According to HSE12, intermetallic NbCuNi6 (space group Cmmm, no. 65) ((001) in-plane biaxial strain of -2%) has a density of states N(E) averaged over approximately EF ± 0.2 eV of 0.275 states/eV per atom, an E(ε) − E(0) of 9.606 meV atom⁻¹ and an average in-plane normal stress (+ tensile, − compressive) of -6.660 GPa.